GGA-PBEsol run on RhNiCuZn(110) surface [F-43m], slab thickness = 4.1 Å finished: average DOS within approximately ±0.2 eV of the Fermi level = 1.363 states/eV per atom, spin polarization around the Fermi energy = -49.03 %, largest local magnetic moment (spin contribution) = 0.481 Bohr magnetons
SG4 run on MoCu4 [I4/mmm], (110) surface, 5.4 Å film finished: average DOS within approximately ±0.2 eV of the Fermi level = 0.757 states/eV per atom
r²SCAN run on ZrIn2Al [I4/mmm], (100) surface, 10.3 Å film (remark: doubtful) finished: average DOS within approximately ±0.2 eV of the Fermi level = 0.553 states/eV per atom
r²SCAN run on Au4Ag3(110) surface [Immm], slab thickness = 11.7 Å finished: average DOS within approximately ±0.2 eV of the Fermi level = 0.278 states/eV per atom
HSE run on ZrGe [Pnma], (001) surface, 10.7 Å film finished: average DOS within approximately ±0.2 eV of the Fermi level = 0.371 states/eV per atom
r2SCAN+rVV10 run on Co5Se8 [F-43m], (001) surface, 4.8 Å film finished: average DOS within approximately ±0.2 eV of the Fermi level = 0.693 states/eV per atom
r²SCAN run on PdNi4, (110) thin film, film thickness ~8 Å, {210}-oriented with respect to the parent cubic axes finished: average DOS within approximately ±0.2 eV of the Fermi level = 1.211 states/eV per atom, spin polarization around the Fermi energy = -73.21 %, largest local magnetic moment (spin contribution) = 0.979 Bohr magnetons
GGA-PBEsol run on CoAg2Al2 [R3m] finished: average DOS within approximately ±0.2 eV of the Fermi level = 0.582 states/eV per atom, spin polarization around the Fermi energy = -31.06 %, VRH shear modulus G = 41.17 GPa, Hill-averaged Young's modulus = 111.1 GPa, elastic stiffness c11 = 189.5 GPa, elastic stiffness c12 = 109.6 GPa
r2SCAN+rVV10 run on MoCr4 [I4/m], (100) surface, 6.5 Å film finished: average DOS within approximately ±0.2 eV of the Fermi level = 1.141 states/eV per atom
TM run on Pd3Se [Cmcm] finished: average DOS within approximately ±0.2 eV of the Fermi level = 0.395 states/eV per atom
HSE run on MnCo4Ni4, (100) thin film, about 11 Å thick, orientation given in the ordered crystal's axes, with iron in place of the outermost nickel finished: average DOS within approximately ±0.2 eV of the Fermi level = 0.196 states/eV per atom, spin polarization around the Fermi energy = 16.60 %, largest local magnetic moment (spin contribution) = 3.876 Bohr magnetons
HSE run on NiGeP3(010) surface [Cc], slab thickness = 21.1 Å finished: average DOS within approximately ±0.2 eV of the Fermi level = 0.219 states/eV per atom
vdW-DF3-opt1 run on BaMgAu(101) surface [P4/nmm], slab thickness = 11.9 Å finished: average DOS within approximately ±0.2 eV of the Fermi level = 0.801 states/eV per atom
r2SCAN+SOC run on Sr3Au2Ga4 [C2/m] finished: average DOS within approximately ±0.2 eV of the Fermi level = 0.471 states/eV per atom
WC run on Sc4AsS3(100) surface [I4/mmm], slab thickness = 10.4 Å finished: average DOS within approximately ±0.2 eV of the Fermi level = 0.586 states/eV per atom
r2SCAN+SOC run on TiAgAl2(110) surface [P4mm], slab thickness = 6.3 Å finished: average DOS within approximately ±0.2 eV of the Fermi level = 0.612 states/eV per atom
optB86b-vdW run on Sn2Te2Se [R-3m] finished: average DOS within approximately ±0.2 eV of the Fermi level = 0.473 states/eV per atom
GGA-PBEsol run on NbCo(010) surface [Pnma], slab thickness = 5.9 Å finished: average DOS within approximately ±0.2 eV of the Fermi level = 1.031 states/eV per atom
GGA-PBEsol run on NdCuAl3(100) surface [I4mm], slab thickness = 6.3 Å finished: average DOS within approximately ±0.2 eV of the Fermi level = 1.872 states/eV per atom, spin polarization around the Fermi energy = 67.67 %, largest local magnetic moment (spin contribution) = 3.461 Bohr magnetons
HSEsol run on VTaC2, (100) thin film, ~13 Å thick finished: average DOS within approximately ±0.2 eV of the Fermi level = 0.296 states/eV per atom
HSE run on Co2AgCu(11-20) surface [R3m], slab thickness = 5.2 Å finished: average DOS within approximately ±0.2 eV of the Fermi level = 0.199 states/eV per atom, spin polarization around the Fermi energy = 19.33 %, largest local magnetic moment (spin contribution) = 2.206 Bohr magnetons
r²SCAN run on ordered Ta0.5Nb0.5C(101) surface [I4_1/amd], slab thickness = 4.0 Å finished: average DOS within approximately ±0.2 eV of the Fermi level = 0.325 states/eV per atom
DFT-LDA run on HfNb2Te6 [C2/m], sheet, 2 layers finished: average DOS within approximately ±0.2 eV of the Fermi level = 0.669 states/eV per atom
GGA-PBEsol run on BaYIn2 [P4/mmm] finished: average DOS within approximately ±0.2 eV of the Fermi level = 0.693 states/eV per atom, average band velocity magnitude at EF = 4.210 10⁵ m/s, VRH shear modulus G = 19.40 GPa, Hill-averaged Young's modulus = 50.30 GPa, elastic stiffness c11 = 48.49 GPa, elastic stiffness c12 = 39.52 GPa